Task: estimate the a collision-limit estimate on CCSD(T)//PBE0-D3(BJ) result for the gas-phase reaction RhCp(CO)(thf) → RhCp(CO) + THF (thf: tetrahydrofuran) (remark: not checked against measurements; a ground state's spin is unsure).
Answer: log₁₀ of the upper-bound high-pressure-limit rate coefficient in s⁻¹ at 200 °C 7.2, log₁₀ of the upper-bound high-pressure-limit rate coefficient in s⁻¹ at 300 °C 9.3 and log₁₀ of the upper-bound high-pressure-limit rate coefficient in s⁻¹ at 400 °C 10.7

Q: What does a collision-limit estimate on PBE0-D3(BJ) give for the gas-phase reaction AuMe(C2H4) → AuMe + C2H4 (remark: not checked against measurements)?
A: The log₁₀ of the upper-bound high-pressure-limit rate coefficient in s⁻¹ at 200 °C is 3.9, the log₁₀ of the upper-bound high-pressure-limit rate coefficient in s⁻¹ at 300 °C is 6.1 and the log₁₀ of the upper-bound high-pressure-limit rate coefficient in s⁻¹ at 400 °C is 7.7.

Task: estimate the a collision-limit estimate on ωB97M-V//PBE0-D3(BJ) result for the gas-phase reaction Cr(CO)5(NCMe) → Cr(CO)4(NCMe) + CO (NCMe: acetonitrile) (remark: not checked against measurements).
Answer: log₁₀ of the upper-bound high-pressure-limit rate coefficient in s⁻¹ at 200 °C 3.3, log₁₀ of the upper-bound high-pressure-limit rate coefficient in s⁻¹ at 300 °C 6.0 and log₁₀ of the upper-bound high-pressure-limit rate coefficient in s⁻¹ at 400 °C 8.0

Task: estimate the a collision-limit estimate on PBE0-D3(BJ) result for the gas-phase reaction ZnMeF → ZnMe + F (remark: not checked against measurements).
Answer: log₁₀ of the upper-bound high-pressure-limit rate coefficient in s⁻¹ at 200 °C -40.4, log₁₀ of the upper-bound high-pressure-limit rate coefficient in s⁻¹ at 300 °C -30.4 and log₁₀ of the upper-bound high-pressure-limit rate coefficient in s⁻¹ at 400 °C -23.4

Task: estimate the a collision-limit estimate on PBE0-D3(BJ) result for the gas-phase reaction NCl2 → NCl + Cl (remark: not checked against measurements).
Answer: log₁₀ of the upper-bound high-pressure-limit rate coefficient in s⁻¹ at 200 °C -5.6, log₁₀ of the upper-bound high-pressure-limit rate coefficient in s⁻¹ at 300 °C -1.8 and log₁₀ of the upper-bound high-pressure-limit rate coefficient in s⁻¹ at 400 °C 0.8

Task: estimate the a collision-limit estimate on CCSD(T)//PBE0-D3(BJ) result for the gas-phase reaction BeH2 → BeH + H (remark: not checked against measurements).
Answer: log₁₀ of the upper-bound high-pressure-limit rate coefficient in s⁻¹ at 200 °C -26.7, log₁₀ of the upper-bound high-pressure-limit rate coefficient in s⁻¹ at 300 °C -19.1 and log₁₀ of the upper-bound high-pressure-limit rate coefficient in s⁻¹ at 400 °C -13.8

Q: What does a collision-limit estimate on r2SCAN-D4//PBE0-D3(BJ) give for the gas-phase reaction ReCp(C2H4)(CO)2 → ReCp(CO)2 + C2H4 (remark: not checked against measurements)?
A: The log₁₀ of the upper-bound high-pressure-limit rate coefficient in s⁻¹ at 200 °C is -5.8, the log₁₀ of the upper-bound high-pressure-limit rate coefficient in s⁻¹ at 300 °C is -1.6 and the log₁₀ of the upper-bound high-pressure-limit rate coefficient in s⁻¹ at 400 °C is 1.4.

Task: estimate the a collision-limit estimate on ωB97M-V//PBE0-D3(BJ) result for the gas-phase reaction Sr(thd)2 → Sr(thd) + thd (thd: 2,2,6,6-tetramethyl-3,5-heptanedionato) (remark: not checked against measurements).
Answer: log₁₀ of the upper-bound high-pressure-limit rate coefficient in s⁻¹ at 200 °C -34.0, log₁₀ of the upper-bound high-pressure-limit rate coefficient in s⁻¹ at 300 °C -24.3 and log₁₀ of the upper-bound high-pressure-limit rate coefficient in s⁻¹ at 400 °C -17.4

Q: What does a collision-limit estimate on r2SCAN-D4//PBE0-D3(BJ) give for the gas-phase reaction Ir(iPr-amd)(cod) → Ir(cod) + iPr-amd (cod: 1,5-cyclooctadiene, iPr-amd: N,N'-diisopropylacetamidinato) (remark: not checked against measurements)?
A: The log₁₀ of the upper-bound high-pressure-limit rate coefficient in s⁻¹ at 200 °C is -27.7, the log₁₀ of the upper-bound high-pressure-limit rate coefficient in s⁻¹ at 300 °C is -19.0 and the log₁₀ of the upper-bound high-pressure-limit rate coefficient in s⁻¹ at 400 °C is -12.9.

Task: estimate the a collision-limit estimate on PBE0-D3(BJ) result for the gas-phase reaction [AlH2(SH)]2 → 2 AlH2(SH) (remark: not checked against measurements).
Answer: log₁₀ of the upper-bound high-pressure-limit rate coefficient in s⁻¹ at 200 °C 0.6, log₁₀ of the upper-bound high-pressure-limit rate coefficient in s⁻¹ at 300 °C 3.8 and log₁₀ of the upper-bound high-pressure-limit rate coefficient in s⁻¹ at 400 °C 6.0

Task: estimate the a collision-limit estimate on r2SCAN-D4//PBE0-D3(BJ) result for the gas-phase reaction ReCp(CO)2(SMe2) → ReCp(CO)(SMe2) + CO (remark: not checked against measurements).
Answer: log₁₀ of the upper-bound high-pressure-limit rate coefficient in s⁻¹ at 200 °C -14.6, log₁₀ of the upper-bound high-pressure-limit rate coefficient in s⁻¹ at 300 °C -8.8 and log₁₀ of the upper-bound high-pressure-limit rate coefficient in s⁻¹ at 400 °C -4.8

Task: estimate the a collision-limit estimate on CCSD(T)//PBE0-D3(BJ) result for the gas-phase reaction GeMe3(OEt) → GeMe3 + OEt (remark: not checked against measurements).
Answer: log₁₀ of the upper-bound high-pressure-limit rate coefficient in s⁻¹ at 200 °C -24.7, log₁₀ of the upper-bound high-pressure-limit rate coefficient in s⁻¹ at 300 °C -16.9 and log₁₀ of the upper-bound high-pressure-limit rate coefficient in s⁻¹ at 400 °C -11.5

Q: What does a collision-limit estimate on ωB97M(2)//PBE0-D3(BJ) give for the gas-phase reaction MoCl5(OMe) → MoCl5 + OMe (remark: not checked against measurements)?
A: The log₁₀ of the upper-bound high-pressure-limit rate coefficient in s⁻¹ at 200 °C is -3.7, the log₁₀ of the upper-bound high-pressure-limit rate coefficient in s⁻¹ at 300 °C is 0.2 and the log₁₀ of the upper-bound high-pressure-limit rate coefficient in s⁻¹ at 400 °C is 3.0.

Q: What does a collision-limit estimate on PBE0-D3(BJ) give for the gas-phase reaction GeH3(SiH3) → GeH3 + SiH3 (remark: not checked against measurements)?
A: The log₁₀ of the upper-bound high-pressure-limit rate coefficient in s⁻¹ at 200 °C is -14.9, the log₁₀ of the upper-bound high-pressure-limit rate coefficient in s⁻¹ at 300 °C is -9.2 and the log₁₀ of the upper-bound high-pressure-limit rate coefficient in s⁻¹ at 400 °C is -5.3.

Task: estimate the a collision-limit estimate on r2SCAN-D4//PBE0-D3(BJ) result for the gas-phase reaction AlMe2(NEtMe) → AlMe(NEtMe) + Me (remark: not checked against measurements).
Answer: log₁₀ of the upper-bound high-pressure-limit rate coefficient in s⁻¹ at 200 °C -17.4, log₁₀ of the upper-bound high-pressure-limit rate coefficient in s⁻¹ at 300 °C -11.2 and log₁₀ of the upper-bound high-pressure-limit rate coefficient in s⁻¹ at 400 °C -6.8

Task: estimate the a collision-limit estimate on ωB97M-V//PBE0-D3(BJ) result for the gas-phase reaction Mo(NtBu)2(OEt)2 → Mo(NtBu)2(OEt) + OEt (remark: not checked against measurements).
Answer: log₁₀ of the upper-bound high-pressure-limit rate coefficient in s⁻¹ at 200 °C -19.5, log₁₀ of the upper-bound high-pressure-limit rate coefficient in s⁻¹ at 300 °C -12.4 and log₁₀ of the upper-bound high-pressure-limit rate coefficient in s⁻¹ at 400 °C -7.3

Q: What does a collision-limit estimate on ωB97M-V//PBE0-D3(BJ) give for the gas-phase reaction Sn(OMe)4 → Sn(OMe)3 + OMe (remark: not checked against measurements)?
A: The log₁₀ of the upper-bound high-pressure-limit rate coefficient in s⁻¹ at 200 °C is -13.7, the log₁₀ of the upper-bound high-pressure-limit rate coefficient in s⁻¹ at 300 °C is -7.9 and the log₁₀ of the upper-bound high-pressure-limit rate coefficient in s⁻¹ at 400 °C is -3.9.

Task: estimate the a collision-limit estimate on CCSD(T)//PBE0-D3(BJ) result for the gas-phase reaction WI6 → WI5 + I (remark: not checked against measurements; at the collision or kT/h limit).
Answer: log₁₀ of the upper-bound high-pressure-limit rate coefficient in s⁻¹ at 200 °C 13.0, log₁₀ of the upper-bound high-pressure-limit rate coefficient in s⁻¹ at 300 °C 13.1 and log₁₀ of the upper-bound high-pressure-limit rate coefficient in s⁻¹ at 400 °C 13.1

Task: estimate the a collision-limit estimate on CCSD(T)//PBE0-D3(BJ) result for the gas-phase reaction Sb(OH)2 → Sb(OH) + OH (remark: not checked against measurements).
Answer: log₁₀ of the upper-bound high-pressure-limit rate coefficient in s⁻¹ at 200 °C -19.5, log₁₀ of the upper-bound high-pressure-limit rate coefficient in s⁻¹ at 300 °C -13.2 and log₁₀ of the upper-bound high-pressure-limit rate coefficient in s⁻¹ at 400 °C -8.7

Task: estimate the a collision-limit estimate on ωB97M(2)//PBE0-D3(BJ) result for the gas-phase reaction InF3(PH3) → InF3 + PH3 (remark: not checked against measurements).
Answer: log₁₀ of the upper-bound high-pressure-limit rate coefficient in s⁻¹ at 200 °C 7.5, log₁₀ of the upper-bound high-pressure-limit rate coefficient in s⁻¹ at 300 °C 9.1 and log₁₀ of the upper-bound high-pressure-limit rate coefficient in s⁻¹ at 400 °C 10.2

Task: estimate the a collision-limit estimate on CCSD(T)//PBE0-D3(BJ) result for the gas-phase reaction BBr3(NCMe) → BBr3 + MeCN (NCMe: acetonitrile) (remark: not checked against measurements; at the collision or kT/h limit).
Answer: log₁₀ of the upper-bound high-pressure-limit rate coefficient in s⁻¹ at 200 °C 13.0 and log₁₀ of the upper-bound high-pressure-limit rate coefficient in s⁻¹ at 300 °C 13.1

Q: What does a collision-limit estimate on PBE0-D3(BJ) give for the gas-phase reaction RhBr2 → RhBr + Br (remark: not checked against measurements; spin-orbit coupling is treated only roughly)?
A: The log₁₀ of the upper-bound high-pressure-limit rate coefficient in s⁻¹ at 200 °C is -12.2, the log₁₀ of the upper-bound high-pressure-limit rate coefficient in s⁻¹ at 300 °C is -7.2 and the log₁₀ of the upper-bound high-pressure-limit rate coefficient in s⁻¹ at 400 °C is -3.7.

Task: estimate the a collision-limit estimate on ωB97M(2)//PBE0-D3(BJ) result for the gas-phase reaction GeH3Me → GeH3 + Me (remark: not checked against measurements).
Answer: log₁₀ of the upper-bound high-pressure-limit rate coefficient in s⁻¹ at 200 °C -18.6, log₁₀ of the upper-bound high-pressure-limit rate coefficient in s⁻¹ at 300 °C -12.2 and log₁₀ of the upper-bound high-pressure-limit rate coefficient in s⁻¹ at 400 °C -7.7

Task: estimate the a collision-limit estimate on r2SCAN-D4//PBE0-D3(BJ) result for the gas-phase reaction SnH3(CF3) → SnH2(CF3) + H (remark: not checked against measurements).
Answer: log₁₀ of the upper-bound high-pressure-limit rate coefficient in s⁻¹ at 200 °C -16.6, log₁₀ of the upper-bound high-pressure-limit rate coefficient in s⁻¹ at 300 °C -10.7 and log₁₀ of the upper-bound high-pressure-limit rate coefficient in s⁻¹ at 400 °C -6.5